Calculated properties

Q: What does GGA-PBEsol give for NiPdGe2 [Pmn21, #31]?
A: The longest Ni bond length in the first coordination shell is 2.908 angstrom.